First-principles data

With HSE06 on r2SCAN geometries, we obtain for a Zn atom (bonded to 4 O; 3.52 Å from the defect) at an O vacancy (charge +2; the missing O was bonded to 1 In and 3 Zn; nearest metals Zn at 2.1 Å, Zn at 2.1 Å, In at 2.5 Å, Zn at 2.8 Å and In at 3.3 Å) in amorphous oxide of In and Zn in the atomic ratio 1:3 (remark: such values missed their lab check; a learned potential made the glass) a quadrupole coupling C_Q of ⁶⁷Zn of -17.6 MHz.